rhombohedral silver platinum selenide Ag$_{4}$PtSe$_{3}$ (R$\bar{3}$, rhombohedral) by r2SCAN+rVV10 -> formation energy -0.17 eV atom⁻¹
TiVS2 (P-3m1) by r2SCAN -> twist rate of the spin spiral 695 ° per nm, spin-spiral period 5 Å, deviation from collinearity of the nearest mutually rotated spins in the spin spiral 60 °
orthorhombic intermetallic Ni$_{4}$Pd (Immm, orthorhombic) by r2SCAN+rVV10 -> compression modulus 215 GPa
elpasolite Cs$_{2}$KEuF$_{6}$ (110) by r2SCAN+rVV10 -> valence band maximum below the vacuum level 5.64 eV